NaLi3Zn2Ge2Se8 (P1) by r2SCAN meta-GGA (remark: doubtful: the cell and its end members may not have kept one structure) -> Li2ZnGeSe4–Na2ZnGeSe4 mixing energy (Pc endmembers as reference) 4.457 meV atom⁻¹
NaLiZnGeSe4 (Pc) by r2SCAN meta-GGA (remark: doubtful: the cell and its end members may not have kept one structure) -> Li2ZnGeSe4–Na2ZnGeSe4 mixing energy (Pc endmembers as reference) 20.84 meV atom⁻¹